DFT results

| formula | symmetry | theory | m_e*[100] [m_e] | electron effective mass along [001] [m_e] | electron effective mass m_e* along the b direction [m_e] |
|---|---|---|---|---|---|
| orthorhombic Er2TeSe2 | Immm | r2SCAN+rVV10 | 0.18 | 0.55 | 1.2 |